With DFT-LDA, we obtain for monoclinic Be2Si2As3P (space group C2, no. 5) a mean electron mass of 0.34 m_e.
Calculations on orthorhombic MgYGaO4 (space group Imma, no. 74) with DFT-LDA yield a mean electron mass of 0.31 m_e.
With TM, we obtain for tetragonal Ca3AsIBr2 (space group P4/mmm, no. 123) a mean electron mass of 0.35 m_e.
With rVV10, we obtain for monoclinic NaNbOCl4 (space group C2, no. 5) a mean electron mass of 1.34 m_e.
With PBEsol+U, we obtain for monoclinic MgCd2ZnSe4 (space group Cm, no. 8) a mean electron mass of 0.10 m_e.
With GGA-PBEsol, we obtain for Ba5Se4Te (space group Immm) (remark: doubtful) a mean electron mass of 0.40 m_e.
Calculations on orthorhombic Li2MgCl4 (space group Cmmm, no. 65) with TM yield a mean electron mass of 0.40 m_e.
With DFT-LDA, we obtain for trigonal Sc3LuO6 (space group P3m1, no. 156) a mean electron mass of 1.06 m_e.
Calculations on orthorhombic ordered Cd0.2Zn0.8Te (space group Imm2, no. 44) with r²SCAN yield a mean electron mass of 0.11 m_e.
With DFT-LDA, we obtain for monoclinic Lu7InO12 (space group Pm, no. 6) a mean electron mass of 0.58 m_e.
With M11-L, we obtain for rhombohedral RbRhS2 (space group R-3m, no. 166) a mean electron mass of 0.44 m_e.
With HSE, we obtain for monoclinic MgAg2SiSSe3 (space group Cm, no. 8) a mean electron mass of 0.19 m_e.
Calculations on Ca3BiBrCl2 (space group P4/mmm) with r²SCAN yield a mean electron mass of 0.42 m_e.
With TASK, we obtain for SrSb2SnO6 (space group R3) a mean electron mass of 0.92 m_e.
Calculations on monoclinic Rb2TlInTe2 (space group Pm, no. 6) with GGA-PBEsol yield a mean electron mass of 0.48 m_e.
Calculations on monoclinic Ba2Zn3CdO6 (space group C2, no. 5) with r²SCAN+D3(BJ)-ATM yield a mean electron mass of 0.31 m_e.
Calculations on tetragonal RbNaMg2P2 (space group P4mm, no. 99) with BEEF-vdW yield a mean electron mass of 0.19 m_e.
With optB88-vdW, we obtain for rhombohedral ordered Cs0.5K0.5H (space group R3m, no. 160) a mean electron mass of 0.49 m_e.
Calculations on monoclinic KAgZn3S4 (space group Cm, no. 8) with r²SCAN yield a mean electron mass of 0.23 m_e.
Calculations on KLi2SbSeS3 (space group Cm) with r²SCAN yield a mean electron mass of 0.67 m_e.
Calculations on SrZn2F6 (space group P-31m) with optB88-vdW yield a mean electron mass of 0.53 m_e.
Calculations on trigonal MoHgInF6 (space group P312, no. 149) with r²SCAN (remark: doubtful) yield a mean electron mass of 6.78 m_e.
With r²SCAN+D3(BJ), we obtain for monoclinic BiSb3Se2Te4 (space group Pm, no. 6) (remark: doubtful: the gap is so narrow that the bands may be inverted) a mean electron mass of 0.10 m_e.
With DFT-LDA, we obtain for NbPtGa (space group F-43m) a mean electron mass of 0.10 m_e.